Computed values

compound	space group	system	theory	remark	result
Ca3Al2As4	C2/c	temperature: 300	HSE	-	maximum directional lattice thermal conductivity κ_lat at T = 300 K (BTE with HSE06 force constants) 2.20 W/m-K; isotopically pure mean κL at 300 K (HSE06, BTE) 1.96 W/m-K; fraction of the scattering of heat-carrying phonons arising from four-phonon (4ph) processes in an HSE06 Boltzmann transport calculation at 300 K 20.2 %; phonon mean free path at which the normalized cumulative κL reaches 0.5 (BTE with HSE06, T = 300 K) 18.2 nm; lattice thermal conductivity along the a axis at 300 K from the Boltzmann transport equation with HSE06 1.93 W/m-K; BTE-calculated LTC along the b axis at 300 K using HSE06 2.20 W/m-K
AlCuSeS	Cc	-	DD-r²SCANH with spin-orbit coupling	-	lowest direct band-to-band transition energy minus band gap in DD-r2SCANH 0.00 eV
Bi6TeO12	R-3	-	r²SCAN	-	calculated lowest direct bandgap 3.07 eV
PbGe4O9	C2	-	r²SCAN	-	BTE-calculated LTC along the a axis at 300 K using r2SCAN 3.24 W/m-K; r2SCAN lattice thermal conductivity κL in the b direction at 300 K from the phonon Boltzmann equation 2.44 W/m-K; κL,c(300 K) from DFT (r2SCAN) + phonon BTE 4.89 W/m-K; cutoff MFP giving half of the total lattice thermal conductivity at 300 K by the BTE with the r2SCAN meta-GGA 8.6 nm; r2SCAN-BTE orientationally averaged lattice thermal conductivity at 300 K in the isotopically pure limit 3.45 W/m-K; 4-phonon to total scattering rate ratio for heat-carrying modes (phonon BTE, r2SCAN, 300 K) 7.0 %
SmRbSe4	P4/nbm	-	r²SCAN+rVV10	-	V/N 28.5 Å³ per atom
Mo2AlO6	P42/mnm	-	HSE	-	E_form -2.22 eV atom⁻¹
Mn3LaBa2O7	Pmmm	-	r²SCAN	the magnetic order is undecided	largest atomic magnetic moment 3.65 μ_B; magnetic polarization J 0.00 T; absolute value of the spin polarization at EF 0.00 %; energy of the lowest non-ferromagnetic order relative to the ferromagnetic state -43 meV per magnetic atom
Zn5Cu	P-62m	-	Meep, on r²SCAN+rVV10	-	WGP extinction ratio at 365 nm 32.5 dB; wire-grid polarizer transmittance at 365 nm 79 %
(010)-oriented Sc2YTe surface	Cmcm	-	r²SCAN+rVV10	-	electron work function 3.75 eV
(100)-oriented Ta3HfN4 surface	Pm-3m	-	r²SCAN	-	surface energy per unit area 1.27 J/m2
(101)-oriented alpha-Na3PS4 surface	-	-	r²SCAN	may be polar	surface energy per unit area 0.60 J/m2
Hf2MgN3	Immm	-	r²SCAN	-	magnetic moment per atom 0.00 μB/atom